First-principles data

Y4In2O (space group I4/mmm) / r²SCAN+rVV10 / net magnetic moment μ: 0.00 μB/atom
ordered LaI1.5Cl1.5 (space group P-6) / r²SCAN+rVV10 / net magnetic moment μ: 0.00 μB/atom
Dy4Ni3Ir (space group Pmm2) / DFT (r2SCAN) (remark: 4f moments left out) / net magnetic moment μ: 0.00 μB/atom
Cd31MnSe32 (space group P-1) / DFT (r2SCAN) (remark: the magnetic order is undecided) / net magnetic moment μ: 0.08 μB/atom